Calculated properties

Calculations on ScOs3B4 in Cmcm with r2SCAN yield a calculated electronic band gap of 0.0 eV.
With HSE06, we obtain for CsAgTe in P6₃/mmc a calculated electronic band gap of 1.5 eV.
Calculations on K₂CaSe₂ in P3̄m1 with HSE06 yield a calculated electronic band gap of 3.0 eV.
Calculations on SrGe(BO3)2 in R-3 with GW (G0W0@r²SCAN) yield a calculated electronic band gap of 7.8 eV.
With HSE06, we obtain for Cs₂AgYI₆ in Fm3̄m a calculated electronic band gap of 3.6 eV.
With HSE06, we obtain for Ag₃SeCl in R3 a calculated electronic band gap of 1.5 eV.
With r2SCAN, we obtain for Rb3TlH6 in P21/c a calculated electronic band gap of 1.2 eV.
With DD-r²SCANH with spin-orbit coupling, we obtain for MgIn₂Se₄ in R3̄m a calculated electronic band gap of 1.6 eV.
With evGW0, we obtain for B₃O₄F in Cmc2₁ a calculated electronic band gap of 11.8 eV.
Calculations on Cs₂KYBr₆ in P2₁/c with HSE06 yield a calculated electronic band gap of 5.4 eV.
Calculations on Li₄BaTe₃ in P4/mmm with HSEsol yield a calculated electronic band gap of 2.0 eV.
With DD-r²SCANH with spin-orbit coupling, we obtain for hemimorphite (Zn₄Si₂O₇(OH)₂·H₂O) a calculated electronic band gap of 7.5 eV.
Calculations on Sr₂MnGaO₆ in Fm3̄m with r2SCAN yield a calculated electronic band gap of 0.0 eV.
Calculations on AuGeP in R3m with r²SCAN+rVV10 yield a calculated electronic band gap of 0.8 eV.
Calculations on Hg₉O₆Br₂ in P1̄ with HSE06 yield a calculated electronic band gap of 2.0 eV.
Calculations on LiBa₃Cu₂P₃ in P6̄2m with HSE06 yield a calculated electronic band gap of 0.9 eV.
Calculations on K₂TlAgF₆ in Fm3̄m with HSE06 yield a calculated electronic band gap of 1.9 eV.
Calculations on K₂TcO₄ in I4/mmm with r2SCAN yield a calculated electronic band gap of 0.1 eV.
Calculations on CsAu₃Te₂ in P3̄m1 with HSE06 yield a calculated electronic band gap of 2.5 eV.
With r²SCAN+rVV10, we obtain for Cs₄CuO₃ in Immm a calculated electronic band gap of 0.4 eV.
With HSE06, we obtain for Ba₃AuBiI₂ in P4/mmm a calculated electronic band gap of 1.5 eV.
With r²SCAN+D4, we obtain for Pt₂TeI₂ in I4̄m2 a calculated electronic band gap of 0.6 eV.
With HSE06+D3, we obtain for SnF₂ in Fdd2 a calculated electronic band gap of 4.7 eV.
With HSEsol, we obtain for Cs₃Sn₃SiCl₁₃ in P3̄ a calculated electronic band gap of 4.8 eV.